First-principles data

Formula, Space group, Case, Theory, Remark, Surface formation energy [J m⁻²]
LiSrCu, "Pnma, No. 62", (001) surface, r2SCAN, -, 0.61
LaAg10Al2, Fmmm, (021) surface, r2SCAN, -, 1.02
Cd2HfO4, "C2/m, No. 12", (100) surface, r2SCAN, -, 0.69
Sc2SeS2, "Immm, No. 71", (011) surface, r2SCAN, -, 0.41
MgFeCr4O8, "F-43m, No. 216", (100) surface, r2SCAN, may be polar, 1.77
ordered Ga0.25Al0.75P, "P-43m, No. 215", (210) surface, r2SCAN, -, 1.42
In2SiO5, I41/amd, (112) surface, r2SCAN, -, 1.24
Cr2B, I4/mcm, "(211) surface, no spin", r2SCAN, -, 3.63
MgMnTiS4, "Imma, No. 74", (001) surface, r2SCAN, -, 0.49
Th2N2Te, "I4/mmm, No. 139", (001) surface, r2SCAN, -, 0.71
Cs2Li3GaO4, "Ibam, No. 72", (001) surface, r2SCAN, may be polar, 1.48
Ti3Sn, "Pm-3m, No. 221", (100) surface, r²SCAN+rVV10, -, 1.85
barium hexaselenohypodiphosphate, "P2_1/c, No. 14", (011) surface, r²SCAN+rVV10, -, 0.33
Ca2PbO4, Pbam, (010) surface, r2SCAN, -, 1.22
ScMn4Ga4Al4, "I4/mmm, No. 139", (111) surface, r2SCAN, -, 1.48
Ti6CSe2, P-62m, (11-21) surface, r2SCAN, -, 1.44
Sc2ZrCo9, R-3m, (01-18) surface, r2SCAN, -, 2.23
ZnAl2GeN4, "I-42m, No. 121", (110) surface, r2SCAN, -, 2.26
Sb10S3, "R-3m, No. 166", (0001) surface, r²SCAN+D4, -, 0.19
Sr3CrS5, "P6_3/mcm, No. 193", (10-11) surface, r2SCAN, perhaps lowered by a distortion, 0.65
CuTaO3, "C2/m, No. 12", (110) surface, r2SCAN, -, 0.75
BiVO4, Pbcn, (010) surface, r²SCAN+rVV10, -, 0.50
K6Si10O23, "Amm2, No. 38", (100) surface, r2SCAN, perhaps lowered by a distortion, 0.82
Ti4NbGe3, "P-31m, No. 162", (0001) surface, r2SCAN, -, 1.87